First-principles data

- amorphous In-Zn oxide (In:Zn = 1:2), In atom (bonded to 4 O and 1 H; to 5 O without the defect; 1.86 Å from the defect) at an O vacancy with one H 2.9 Å away (charge -1; as H on metal; the missing O was bonded to 1 In and 3 Zn; the metals nearest to the vacant site are Zn at 1.5 Å, Zn at 1.6 Å, Zn at 1.9 Å, In at 2.7 Å and In at 2.9 Å): r2SCAN meta-GGA (remark: such values missed their lab check, which had only other elements; a learned potential made the glass; metals trap two of the electrons, and in HSE06 such forms are almost never as stable as charge +1) quadrupole coupling C_Q of ¹¹⁵In 230 MHz, field-gradient asymmetry η 0.78